Calculated properties

Crystal & Space group & Theory & Result & measured \\
\hline
NiSbSe & P2$_{1}$3 & r2SCAN+rVV10 & calculated density 7.69 g/cm^3; energy above the convex hull of competing phases -28 meV/atom; E$_{coh}$ per atom 3.80 eV per atom; density of states at the Fermi level 0.45 per eV per atom & - \\
K$_{3}$ReNCl$_{5}$ & P1 & rev-vdW-DF2 & calculated density 3.18 g/cm^3; energy above the convex hull of competing phases 96 meV/atom & - \\
TiNbS$_{6}$ (titanium niobium sulfide) & Pm & r2SCAN+D4 & calculated density 3.64 g/cm^3; energy above the convex hull of competing phases 7 meV/atom & - \\
CaZrSi$_{2}$O$_{7}$ & C2 & r2SCAN meta-GGA & calculated density 3.64 g/cm^3; energy above the convex hull of competing phases 9 meV/atom; E$_{coh}$ per atom 6.71 eV per atom & density 3.62 g/cm³ (gittinsite, calculated from X-ray cell) \\
ThC$_{4}$ (thorium carbide) & C2/m & r2SCAN meta-GGA & calculated density 7.67 g/cm^3; energy above the convex hull of competing phases 101 meV/atom; E$_{coh}$ per atom 7.41 eV per atom; density of states at the Fermi level 0.21 per eV per atom & - \\
Sr$_{2}$NbN$_{3}$ (strontium niobium nitride) & Cmc2$_{1}$ & GGA-PBE & calculated density 4.51 g/cm^3; energy above the convex hull of competing phases -186 meV/atom; E$_{coh}$ per atom 5.42 eV per atom & - \\
VO2F & Cc & r2SCAN+rVV10 & calculated density 3.63 g/cm^3; E$_{coh}$ per atom 5.55 eV per atom & - \\
ZrNi$_{2}$Si$_{2}$ (zirconium nickel silicide) & I4/mmm & r2SCAN meta-GGA & calculated density 6.48 g/cm^3; E$_{coh}$ per atom 5.71 eV per atom; density of states at the Fermi level 0.51 per eV per atom & - \\
BaNI & C2/m & r2SCAN+rVV10 & calculated density 4.72 g/cm^3; energy above the convex hull of competing phases 134 meV/atom; E$_{coh}$ per atom 4.11 eV per atom; density of states at the Fermi level 0.22 per eV per atom & - \\
Sc$_{2}$Ti$_{2}$NbC$_{2}$N$_{3}$ & R$\bar{3}$m & GGA-PBEsol & calculated density 5.48 g/cm^3; density of states at the Fermi level 0.24 per eV per atom & - \\
Ag3SBr & Pm-3m & r2SCAN+rVV10 & calculated density 6.39 g/cm^3; energy above the convex hull of competing phases 74 meV/atom; E$_{coh}$ per atom 2.98 eV per atom & - \\
Ca3NiN & Cmcm & r2SCAN meta-GGA & calculated density 3.05 g/cm^3; energy above the convex hull of competing phases 213 meV/atom; E$_{coh}$ per atom 3.51 eV per atom; density of states at the Fermi level 0.41 per eV per atom & - \\
Tl2TiF6 & P-3m1 & r2SCAN+rVV10 & calculated density 6.76 g/cm^3; energy above the convex hull of competing phases -52 meV/atom; E$_{coh}$ per atom 4.68 eV per atom & - \\
SrAl$_{2}$Te$_{4}$ (strontium aluminum telluride) & I422 & r2SCAN+rVV10 & calculated density 4.68 g/cm^3; energy above the convex hull of competing phases 14 meV/atom & - \\
Hg5Sn3 & Cmcm & r2SCAN meta-GGA & calculated density 9.26 g/cm^3; E$_{coh}$ per atom 1.44 eV per atom; density of states at the Fermi level 0.217 per eV per atom & - \\
SCl6 & R-3 & r2SCAN+rVV10 & calculated density 2.48 g/cm^3; energy above the convex hull of competing phases 209 meV/atom; E$_{coh}$ per atom 1.66 eV per atom & - \\